Computed values

Task: estimate the rev-vdW-DF2 result for the band of the O-H stretch of OH bonded to Si (2 modes per cell) on dried non-crystalline SiO2 with strained, surface-exposed Si and an areal density of 1.4 free OH per nm² (1.5 nm² cell) (remark: not checked against measurements; one small patch, and a learned potential made the glass).
Answer: per-cell infrared absorption intensity for light polarized normal to the surface 5.4 km/mol

Task: estimate the PBEsol result for the band of the N-C stretch of CH2 bonded to C and N (mixed with the N-C stretch of CH3 bonded to N; skeletal bend at Hf bonded to three N and Si; 3 modes per cell) at the reacting site after the step Si-H* + Hf(NEtMe)4 → Si-Hf(NEtMe)3* + HNEtMe on Si(111) slab with a single H atom adsorbed on every top-layer atom (1.2 nm² cell) (remark: not checked against measurements; the product may have lower forms).
Answer: per-cell infrared absorption intensity for light polarized normal to the surface 3.6 km/mol